{"compound": "underdense amorphous InGaZnO4 of density 5.24 g/cm³", "system": "O atom (bonded to 1 Ga and 2 Zn at 1.78 to 2.02 Å), melt-quench model no. 8, without defects", "method": "r2SCAN", "remark": "such values missed their lab check; a learned potential made the glass", "C_Q(¹⁷O) [MHz]": 3.87, "EFG tensor asymmetry": 0.77}